* tetragonal Rh-Co-Ga compound RhCo4Ga5 (P4/mmm): HISS (remark: doubtful) spin polarization near the Fermi level -31.15 %
* cubic Eu-Pt compound EuPt2 (Fd-3m), Ir substituting for Pt, site fraction 1/16: PBEsol spin polarization near the Fermi level 78.40 %, total spin magnetic moment of the cell 54.91 μ_B, largest single-site spin moment (m_max) 6.769 μ_B
* tetragonal Sr-Co-Ga compound SrCo2Ga2 (100) (I4/mmm), 6.2 Å thick film: LDA (remark: doubtful) spin polarization near the Fermi level -53.09 %
* orthorhombic Ru-Ni-Pt-Pd compound Ru2Ni3Pt5Pd2 (Imm2): HSE06 spin polarization near the Fermi level -26.56 %, largest single-site spin moment (m_max) 2.041 μ_B
* Heusler MnCo2Sn: PBEsol (remark: doubtful) spin polarization near the Fermi level 48.82 %
* tetragonal manganese silicide (Mn8Si) (I4/mmm), neutral Si antisite on the Mn site (next to 11 Mn and 1 Si), 27 atoms/cell: PBEsol (remark: doubtful) spin polarization near the Fermi level -0.57 %, largest single-site spin moment (m_max) 1.212 μ_B
* Sr2NiZn2P3 (P63/mmc), Zr substituting for Sr, 1 in 12: r2SCAN (remark: doubtful) spin polarization near the Fermi level -11.09 %, total spin magnetic moment of the cell 0.625 μ_B, largest single-site spin moment (m_max) 0.173 μ_B
* cubic Co-Ni compound Co3Ni (111) (Pm-3m), 8.0 Å thick film: PBEsol (remark: doubtful) spin polarization near the Fermi level -75.03 %